Simulation summary

PET-OMat-S (machine-learned potential) predicts that monoclinic Ta3Nb2C5 [No. 12] (+2.4% (001) biaxial strain, out-of-plane dimension fixed) has an energy relative to the unstrained cell of 27.42 meV/atom and a mean in-plane stress, positive in tension of 15.34 GPa.
DFT (r2SCAN) gives InAlSb2 [P-4m2] (at 4 GPa) a change in volume of -6.656 %.
DFT (PBE) gives corundum-type V2O3 (ε_[1-100] = +1%, uniaxial) a lattice constant c of 14.11 Å, a density of 5.032 g/cm³, a mean distance to the nearest neighbour of 1.972 Å, a shortest distance from O to its first shell of neighbours of 1.971 Å, a longest distance from O to its first shell of neighbours of 2.051 Å and a mean transverse strain of -0.306 %. Experimentally, unstrained V2O3 (R-3c) has a density of 4.87 g/cm³ (293 K). Experimentally, unstrained V2O3 (corundum, R-3c) has c = 14.002 Å (298 K).
DFT (r2SCAN) predicts that Ni3B [Pnma] (-1.2% uniaxial strain along [010]) has a longest distance from B to its first shell of neighbours of 2.245 Å and a mean transverse strain of 0.422 %.
PBEsol+D3(BJ) gives GaAl2AsSb2 [Imm2] a calculated band gap of 0.5 eV.
DFT (r2SCAN) gives hexagonal W5Ge3 [No. 193] (+0.5% biaxial strain parallel to (10-10)) a density of states within about 0.4 eV of the Fermi level of 0.658 states/eV per atom.
DFT (PBEsol) gives rhombohedral Ni4AgCuSn2 [No. 166] (uniaxial ε_[0001] = +2.25%, ε⊥ = 0) a density of states within about 0.2 eV of the Fermi level of 0.534 states/eV per atom, an energy relative to the unstrained cell of 4.836 meV/atom and a uniaxial stress, positive in tension of 5.193 GPa.
DFT (PBE) predicts that monoclinic TaNb2VO10 [No. 6] (at 1.5 gigapascals) has a hole mass (harmonic mean over directions) of 2.366 m_e.
MACE-MPA-0+D3(BJ) (machine-learned potential) predicts that LiPSe2 [Cm] has a formation energy of -0.5 eV per atom.
SevenNet-l3i5+D3(BJ) (machine-learned potential) predicts that wurtzite GaAs has a lowest optical phonon at the zone centre (negative if imaginary) of 58.92 cm⁻¹.
DFT (PBEsol) gives a sheet of GeTe (-0.5% in-plane biaxial strain) a lowest optical phonon at the zone centre (negative if imaginary) of 48.74 cm⁻¹.
MACE-MPA-0 (machine-learned potential) gives trigonal MgZnO2 [No. 156] (remark: without LO-TO splitting) a highest zone-center phonon frequency of 507 cm⁻¹.